According to r2SCAN meta-GGA, tetragonal MgPd₄Y₃ (space group P4/mmm, no. 123) has an absorption cross section per particle volume (C_abs/V) for a small sphere immersed in water, 400 to 700 nm of 35 μm²/μm³ and an absorption cross section per particle volume (C_abs/V) for a small sphere immersed in water, 700 to 1350 nm of 4.2 μm²/μm³.